DFT results

1. noncrystalline SiO2 surface with 4.1 OH per 100 Å², etch step (*O)Si(OH)3 + H3PO4(g) → *OH + Si(OH)3(OPO(OH)2)(g) (H3PO4 breaking the last Si-O back bond; once the site has reacted with 2 H2O), initial d(Si-O) = 1.61, 1.61, 1.63, 1.65 Å at the reacting Si, 1.63 Å bond broken, cell area 1.45 nm²: HSE06-D3(BJ)//r²SCAN+rVV10 with a ωB97M-V cluster correction (remark: not checked against measurements; one patch of a glass that a learned potential made; one site of one small amorphous model; the surface is metastable, as it has a lower form) reactant adsorption energy (negative if bound) -1.58 eV, ΔE_rxn with reactants and products at infinite separation 0.44 eV, ΔE_rxn from isolated reactants to adsorbed products (before desorption) -0.77 eV, desorption energy E_des of the volatile product 1.22 eV
2. As DB [one Al, one Ga, one In back-bonded] near the Al2O3/As-terminated In0.5Ga0.5As(001) interface, 1.1 Å into the In0.5Ga0.5As from interface 1, the upper As-terminated (001) face of In0.5Ga0.5As against Al2O3, total charge 0, reaction: As• + H2 → As-H + H: HISS (remark: one path at one site in one model; the released atom ends up bonded, not free; more than one step, with one saddle converged; not checked against measurements) energy at the top of the minimum-energy path relative to the unreacted neutral dangling bond and isolated H2 1.21 eV
3. BPSG with an atomic ratio B:P:Si = 3:2:14 (modeled as Si28B6P4O75), reaction B-O + HF → B-F + H-O of one molecule with one B-O bond, in the product state for a representative 1.36 Å B–O bond, attacked B coordinated by 3 O, leaving O by 1 B and 1 Si at 127° to the bond: r²SCAN+rVV10 (remark: the glass is a bond-switching model; the attacked bond doesn't fully break) partial charge of the attacked boron from Bader analysis 2.46 e, partial charge (Bader) on the leaving O -1.49 e, net atomic charge of the molecule's F from Bader analysis -0.86 e, Bader charge on the transferred H atom 0.69 e
4. P-doped silica glass (PSG, atomic P/Si = 1/8, Si32P4O74 supercell), reaction Si-O + NH3 → Si-NH2 + H-O of one molecule with one Si-O bond, at one 1.63 Å bond picked for a low transition state and for a low product, with the attacked Si bonded to 4 O, and the leaving O to 1 P and 1 Si at an angle of 155° to the bond: r²SCAN on r²SCAN+rVV10 geometries (remark: the same calculation in r2SCAN+rVV10 missed its lab check on reaction energies; the glass is a bond-switching model) product-state energy with the free molecule plus empty glass as the zero of energy (negative = more stable) -0.06 eV
5. antipolar o-Hf0.5Zr0.5O2 (Pbca) with Si substituted at 6.25% of the cation sites, epitaxial constraint: polar phase (001), biaxial strain -1%, orientation of lowest energy for this phase, 1 SQS, Hf15Zr15Si2O64: LDA (remark: not checked against measurements) shortest lattice parameter of the pseudocubic cell 4.929 Å, middle pseudocubic lattice parameter 5.011 Å, longest cell edge in the pseudocubic setting 5.174 Å
6. AlAs, zirconium replacing aluminum (Zr_Al), defect charge of +1: r2SCAN shortest Zr–As distance around Zr (×4) 2.59 Å, harmonic zirconium–arsenic stretch constant for the 4 closest arsenic atoms 8.2 eV/Å²
7. amorphous InGaZnO4 of low density (5.53 g/cm³), O atom (bonded to 1 Ga and 3 Zn at 1.87 to 2.17 Å), defect-free, quenched sample 8: LAK on r²SCAN geometries (remark: such values missed their lab check; a learned potential made the glass) nuclear quadrupole coupling constant C_Q of ¹⁷O 4.38 MHz
8. Ni2Al3 in P-3m1, randomly distributed substitutional Ni on Al sites, defect-to-lattice-site ratio 3.0:100, corresponding to 5% of the aluminum positions: PBEsol shortest Ni–Ni distance 2.37 Å, d_min(Ni–Al) 2.31 Å, shortest Al–Al distance 2.67 Å
9. HfRhSn in P-62c, r2SCAN-relaxed structure: LAK + Boltzmann transport with a constant mean free path (remark: the same calculation in r2SCAN missed its lab check; so anisotropic that a polycrystal's value can lie far from the mean) normal Hall coefficient at 295 K (low field along a, negative for n-type conduction) -3.63 ×10⁻¹⁰ m³/C, low-field ordinary Hall coeff. (295 K, B ∥ c, n-type negative) -32.5 ×10⁻¹⁰ m³/C, ordinary Hall effect (OHE) coefficient averaged over orientations at 295 K (weak field, negative for electrons) -13.2 ×10⁻¹⁰ m³/C
10. gaseous HfO(OH)2, name: dihydroxooxohafnium: ωB97M-V//ωB97X-D3(BJ) O 2p contribution to the hole orbital after ionisation without geometry relaxation 84 %, Hf 5d contribution to the hole orbital after ionisation without geometry relaxation 12 %, root-mean-square (RMS) radius of the orbital from which the electron is removed in vertical ionization 1.1 Å
11. sinoite (Si2N2O), oxygen antisite on the nitrogen site (O_N), charge 0, spin 1/2, about C1 symmetry, nucleus: Si with 1 O at 1.62 Å and 2 N at 1.75 Å, with the most spin: HSE06 (remark: this charge is never the stable one; the isotropic part lacks core polarization) ²⁹Si isotropic hyperfine coupling constant -985 MHz, anisotropic ²⁹Si hyperfine constant b (A∥ = a + 2b) -60.2 MHz
12. Si2Cl6 on O-capped TiN(111), one full O layer on the next layer's N sites, adsorbed as the whole molecule, 1.08 per square nanometre: r²SCAN+rVV10 (remark: an idealized termination) minimum non-bonding separation of adsorbate Cl from surface Ti 3.84 Å, largest change in silicon-silicon bond length on adsorption 0.031 Å, largest Δr(Si–Cl) upon adsorption 0.002 Å
13. bare NiAl (110) substrate, N atom (bonded to 2 C and Ti, and to Al of the surface; one of 2 alike) of intact adsorbed Ti(NMe2)4, surface coverage 1.08 nm⁻²: RPBE ΔSCF on r²SCAN+rVV10 geometries (remark: its lab check passed, but had no case like this) binding energy of the N 1s photoemission line (zero at the Fermi level, calibrated using one measured line) 398.26 eV
14. free-standing HfO2 slab (parent phase: monoclinic P21/c, orientation: (001), cation layers: 6), HCl coverage of 1 per 26 Å² on each side: r²SCAN+rVV10 (remark: not checked against measurements) interlayer relaxation between cation layers 1 and 2 relative to the bulk (numbered from the surface, averaged over both faces) -1.6 %, interlayer relaxation between cation layers 2 and 3 relative to the bulk (numbered from the surface, averaged over both faces) -0.3 %, interlayer relaxation between cation layers 3 and 4 relative to the bulk (numbered from the surface, averaged over both faces) -0.4 %
15. C2H6(ads) → C2H5(ads) + H(ads) on Al-terminated γ-TiAl(110): harmonic transition-state theory on RPBE//rev-vdW-DF2 log10 of the forward rate coefficient in s⁻¹ at 200 °C -5.9, log10 of the forward rate coefficient in s⁻¹ at 300 °C -2.9, log10 of the forward rate coefficient in s⁻¹ at 400 °C -0.8, log10 of the reaction probability per gas-surface collision at 300 °C -17.5
16. hydroxylated α-Al2O3(0001) surface with 15.3 bridging OH groups per nm², band of the Si-N stretch of N bonded to two C and Si (one mode per cell) at the reacting site after the step O-H* + SiMe2(NMe2)2 → O-SiMe2(NMe2)* + HNMe2, A_cell = 1.4 nm²: r²SCAN+rVV10 (remark: not checked against measurements; the product may have lower forms) IR intensity per cell with the field normal to the surface 5.5 km/mol
17. hydrolytic Si–N scission by liquid H2O in a Si(NH2)3-NHSi(NH2)3 cluster representing silicon nitride, 3 additional explicit water molecules, pure water, associative mechanism: PBE0-D3(BJ)/SMD//B3LYP-D4 (remark: this method missed its lab check; ωB97M-V's Si-N barriers are far below those from measured etch rates) overall free-energy barrier ΔG‡ (25 °C, largest climb from the reactants or any earlier minimum) 71.7 kJ mol⁻¹, log10 k (Eyring, per bond, k in s⁻¹, 25 °C, pure water) 0.2
18. Co in P63/mmc, cleavage along a (0001) plane doped with Si at Co sites, Si coverage 4.78 atoms nm⁻² or 1 per 4 primitive 1×1 cells, no net cell charge, cleavage through a 1.98 Å interlayer gap: RPBE on rescaled PBEsol geometries (remark: the same calculation in PBEsol missed its lab check) segregation energy per Si atom from the bulk to the relaxed fracture surface (negative for an embrittler) -0.49 eV, relative change in relaxed W_sep vs. the pure crystal -9.5 %
19. bare Mo(110) slab, surface Mo atom (bonded to H and 10 Mo, and to Si of the adsorbate; level with the adsorbate-free surface's top heavy atom; one of 4 alike) beside the adsorbed product of the step Si2H6 → SiH3* + SiH3*, surface coverage 0.89 nm⁻²: r²SCAN+rVV10 (remark: the product may have lower forms) bonded Mo–H distance 1.85 Å, length of the shortest molybdenum–molybdenum bond 2.71 Å, d_max(Mo–Mo) 3.17 Å, bond length between surface Mo and adsorbate Si 2.53 Å
20. the Σ3 (771)/(113)[1-10] asymmetric tilt grain boundary in fcc Ag: r2SCAN (remark: this method missed its lab check) interfacial energy of the grain boundary 0.242 J/m^2, area-normalized excess volume 0.14 Å
21. wurtzite ZnO with 8.33% Be on the cation sublattice, (0001) thin film under +1% biaxial strain, one quasirandom Zn44Be4O48 supercell: LDA (remark: not checked against measurements) stiffened longitudinal acoustic velocity along c 6.59 km/s
22. free pair of neutral calcium and technetium atoms, energy: CM frame, scattering: classical, potential: repulsive part, state: lowest found: scalar-relativistic ωB97M-V (remark: not checked against measurements) diffusion cross section at 100 eV 3.86 Å², diffusion cross section at 300 eV 2.41 Å², diffusion cross section at 1000 eV 1.31 Å², diffusion cross section at 3000 eV 0.646 Å²
23. Ta2C in P-3m1, W migration by the interstitial mechanism: PBEsol on r²SCAN geometries (remark: not checked against measurements) activation energy for migration within the (001) plane 2.80 eV, upper bound on the barrier to 3D long-range migration, E_m 3.39 eV, highest saddle-point energy along the W diffusion path relative to bulk W 10.72 eV
24. free pair of neutral cadmium and gold atoms, putative electronic ground state: scalar-relativistic r²SCAN ε_HOMO(R = 1.5 Å) -3.95 eV, ε_HOMO(R = 1.6 Å) -4.16 eV, ε_HOMO(R = 1.8 Å) -4.44 eV, ε_HOMO(R = 2 Å) -4.65 eV, ε_HOMO(R = 2.2 Å) -4.83 eV, ε_HOMO(R = 2.4 Å) -4.97 eV